Simulation summary

rock-salt tantalum carbide [Fm-3m] / revPBE / DOS near E_F (about ±0.2 eV) 0.325 states/eV per atom / mean magnitude of the group velocity on the Fermi surface 9.349 10⁵ m/s
InTe [Fm-3m] / r2SCAN / DOS near E_F (about ±0.2 eV) 0.473 states/eV per atom / mean magnitude of the group velocity on the Fermi surface 9.558 10⁵ m/s
α-yttrium dicarbide / PBEsol / DOS near E_F (about ±0.2 eV) 0.248 states/eV per atom / mean magnitude of the group velocity on the Fermi surface 9.524 10⁵ m/s
AlB2-type tantalum diboride [P6/mmm] / PBE / DOS near E_F (about ±0.2 eV) 0.355 states/eV per atom / mean magnitude of the group velocity on the Fermi surface 8.448 10⁵ m/s
trigonal NbWS3Te [P3m1], ε_biax = +1.6% in the (0001) plane / LDA / DOS near E_F (about ±0.2 eV) 0.473 states/eV per atom
FePtSb [P-62m] / vdW-DF / DOS near E_F (about ±0.2 eV) 1.104 states/eV per atom / spin polarization near E_F -62.32 % / maximum local spin moment 2.708 μB
Ta [Fm-3m] / TPSS / DOS near E_F (about ±0.2 eV) 1.224 states/eV per atom / mean magnitude of the group velocity on the Fermi surface 5.558 10⁵ m/s
bcc potassium / LDA+SOC / DOS near E_F (about ±0.2 eV) 0.741 states/eV per atom / mean magnitude of the group velocity on the Fermi surface 8.289 10⁵ m/s
monoclinic AgCu3Ni2Sn2 [Pm], ε_biax = -1% in the (001) plane / PBE / DOS near E_F (about ±0.2 eV) 0.418 states/eV per atom
cubic AuZnGa [F-43m] / r2SCAN / DOS near E_F (about ±0.2 eV) 0.321 states/eV per atom / mean magnitude of the group velocity on the Fermi surface 12.61 10⁵ m/s / isotropic shear modulus μ (Hill approximation) 10.72 GPa / Young's modulus (Voigt–Reuss–Hill average) 31.02 GPa / second-order elastic constant C11 104.3 GPa / second-order elastic constant C12 92.66 GPa
Mn2SeTe [R3m] / TPSS (remark: not the ground state; doubtful) / DOS near E_F (about ±0.2 eV) 0.200 states/eV per atom / spin polarization near E_F -32.42 %
tetragonal ordered PtCd0.5Zn0.5 [P4/mmm] / r2SCAN / DOS near E_F (about ±0.2 eV) 0.218 states/eV per atom / mean magnitude of the group velocity on the Fermi surface 11.06 10⁵ m/s
orthorhombic ordered Ge0.25Si0.75C [Pmm2], ε_biax = -3% in the (001) plane / r2SCAN+rVV10 / DOS near E_F (about ±0.2 eV) 0.184 states/eV per atom / energy difference ΔE with respect to the unstrained lattice 25.33 meV/atom / avg. in-plane stress (+ = tension) -12.63 GPa
rhombohedral Zr5Al2C3 [R-3m] / LDA / DOS near E_F (about ±0.2 eV) 0.285 states/eV per atom
Heusler TiFe2Sn [Fm-3m], -0.5% biaxial strain in the (001) plane / PBE (remark: doubtful) / DOS near E_F (about ±0.2 eV) 0.127 states/eV per atom
HgSbSe2 [P3m1] / AM05 / DOS near E_F (about ±0.2 eV) 0.448 states/eV per atom / mean magnitude of the group velocity on the Fermi surface 4.093 10⁵ m/s